Simulation summary

SnGe5 (Cm), neutral tin vacancy defect (site 1 of 2), supercell size: 36 atoms, chemical potential limit: Ge-rich; LDA (remark: doubtful: it includes the strain energy of another functional's geometry); ΔE_f 2.55 eV
Mg2STe (R3m), neutral magnesium vacancy defect (next to 1 S and 3 Te), 64-site supercell, all Δμ = 0 relative to the elemental phases; GGA-PBEsol (remark: doubtful); ΔE_f 3.38 eV